First-principles data

According to r2SCAN meta-GGA, Sc2S3 (space group R-3c) (under biaxial strain of +0.8% in the (11-20) plane) has a lowest optical phonon frequency at Γ (imaginary shown as negative) of 122.4 cm⁻¹, an average ε∞ of 7.405 and an orientationally averaged refractive index in the long-wavelength limit of 2.721.
According to MS2, ordered Sr0.75Ca0.25O2 (space group P2) has an effective mass of electrons of 1.00 mₑ.
According to r2SCAN meta-GGA, BaMg2N2 (space group P-3m1) (at p = 9 GPa) (remark: without LO-TO splitting) has a maximum zone-center phonon frequency (no LO-TO splitting) of 539 cm⁻¹.
At the DFT-LDA level, MgAt2 (space group P4_2/nmc) shows an effective mass of electrons of 0.16 mₑ.
At the HISS level, BiBr3 (space group C2/m) (+1% biaxial strain in the (001) plane) shows a calculated minimum direct energy gap of 3.734 eV.
At the SCAN level, TaPt (space group P4/mmm) (remark: doubtful: it includes the strain energy of another functional's geometry) shows a formation energy of -0.84 eV/atom.
According to DFT (PBEsol), HfZrCO (space group P4/mmm) has a Debye temperature from elastic constants of 522.9 K.
According to MACE-MPA-0 (machine-learned potential), KRbRuO2Cl4 (space group I-4m2) (remark: doubtful: the cell and its end members may not have kept one structure) has an excess enthalpy over a mechanical mixture of I4/mmm Rb2RuO2Cl4 and I4/mmm K2RuO2Cl4 of 2.993 meV/atom.